Computed values

r²SCAN+SOC run on BaCaSi (Pnma), electrons (remark: The undoped crystal's own electrons and holes change the coefficient by 10 μV/K or more up to 10¹⁸ per cm³ at 600 K and up to 10¹⁹ at 900 K, and the second set's often at heavier doping and lower temperature too. Those values hang on the gap, and on giving electrons and holes the same relaxation time. r2SCAN usually makes a gap too narrow. HSE06 gives these bands a gap of 0.68 eV) finished: highest power factor over relaxation time (with a coefficient of at least 100 microvolt per K, 600 K) = 8.5 ×10¹⁰ W/(m K² s)
HSE run on praseodymium niobate (C2/c), holes finished: highest power factor over relaxation time (300 K) = 14 ×10¹⁰ W/(m K² s), highest power factor over relaxation time (600 K) = 26 ×10¹⁰ W/(m K² s), highest power factor over relaxation time (900 K) = 32 ×10¹⁰ W/(m K² s)
HSE06+SOC run on Ag₂BaGeS₃Se (P1), mobile electrons finished: highest power factor over relaxation time (with a coefficient of at least 100 microvolt per K, 300 K) = 4.2 ×10¹⁰ W/(m K² s)
HSE06+SOC run on tetragonal zinc orthotitanate, mobile electrons finished: highest power factor over relaxation time (300 K) = 4.9 ×10¹⁰ W/(m K² s), highest power factor over relaxation time (600 K) = 11 ×10¹⁰ W/(m K² s), highest power factor over relaxation time (900 K) = 16 ×10¹⁰ W/(m K² s)
HSE06+SOC run on potassium trisulfide (Cmc2₁), holes finished: highest power factor over relaxation time (300 K) = 9.5 ×10¹⁰ W/(m K² s), highest power factor over relaxation time (600 K) = 12 ×10¹⁰ W/(m K² s), highest power factor over relaxation time (900 K) = 12 ×10¹⁰ W/(m K² s)
r²SCAN+SOC run on ClNdTe (P4/nmm), holes (remark: The undoped crystal's own electrons and holes change the coefficient by 10 μV/K or more up to 10¹⁸ per cm³ at 600 K and up to 10¹⁹ at 900 K, and the second set's often at heavier doping and lower temperature too. Those values hang on the gap, and on giving electrons and holes the same relaxation time. r2SCAN usually makes a gap too narrow. In the DFT code and without spin-orbit coupling, HSE06 gives these bands a gap of 1.00 eV) finished: highest power factor over relaxation time (300 K) = 3.9 ×10¹⁰ W/(m K² s), highest power factor over relaxation time (600 K) = 12 ×10¹⁰ W/(m K² s), highest power factor over relaxation time (900 K) = 20 ×10¹⁰ W/(m K² s)
r²SCAN+SOC run on monoclinic aluminum niobate, holes (remark: The holes are so heavy that they may hop rather than move in bands, which the calculation assumes) finished: highest power factor over relaxation time (300 K) = 12 ×10¹⁰ W/(m K² s), highest power factor over relaxation time (600 K) = 15 ×10¹⁰ W/(m K² s), highest power factor over relaxation time (900 K) = 16 ×10¹⁰ W/(m K² s)
r²SCAN+SOC run on alpha-Na₂O₃Pt, mobile electrons finished: highest power factor over relaxation time (300 K) = 10 ×10¹⁰ W/(m K² s), highest power factor over relaxation time (600 K) = 19 ×10¹⁰ W/(m K² s), highest power factor over relaxation time (900 K) = 24 ×10¹⁰ W/(m K² s)